DFT results

Within DFT (PBEsol), Co4PtNi4 (I4/mmm) (+1.2% uniaxial strain along [100]) is found to have a calculated band gap of 0.0 eV.
tetragonal Ni2Pd2Co3Mn (No. 115) was studied in PBEsol+DMFT, where its calculated band gap equals 0.0 eV.
CO2 (P42/mnm) (started as P42/mnm) was studied in HSE06+D3, where its calculated band gap equals 8.3 eV.
Within M05, orthorhombic YGeNO2 (No. 74) is found to have a calculated band gap of 3.8 eV.
CrB-type vanadium monoboride (No. 63) (uniaxial strain ∥ [010]: -1.5%) was studied in mBEEF, where its calculated band gap equals 0.0 eV. Experimentally, unstrained VB (Cmcm) has a band gap of 0 eV (metallic, no gap).
Within DFT (PBEsol), orthorhombic aluminium tantalate (No. 36) is found to have a calculated band gap of 3.2 eV.
Within TM, orthorhombic Al3N2As (No. 36) (+2.25% (001) biaxial strain) is found to have a calculated band gap of 1.7 eV.
Within rMS-RPBEl, cubic Mo2Ta (No. 227) (constrained to the TaCr2 lattice) is found to have a calculated band gap of 0.0 eV.
Within DFT (r2SCAN), Cu9Cd2Ge (P4/mmm) is found to have a calculated band gap of 0.0 eV.
orthorhombic Ag2Cs4PAs (No. 38) was studied in DFT (LDA), where its calculated band gap equals 0.9 eV.
orthorhombic Cu4Ag3Rh (No. 25) was studied in DFT (PBEsol), where its calculated band gap equals 0.0 eV.
C28H14Cl2N4 (P-1) (+2.25% biaxial strain in the (001) plane) was studied in CAM-B3LYP (remark: doubtful: the k-mesh, or the interpolation on it, may be too coarse), where its calculated band gap equals 1.6 eV.